DFT results

Crystal & System & Theory & Remark & log₁₀(D / cm² s⁻¹) at 300 °C for E_F = E_CBM, including trapping at q = -1 \\
\hline
hydrogen interstitial in melt-quenched amorphous InGaZnO4 (270 K/ps) & 168-atom sample no. 6 & HISS + transition-state theory with r2SCAN prefactors & a learned potential made the glass; the activation energy is too high, to judge by measurements & -14.3 \\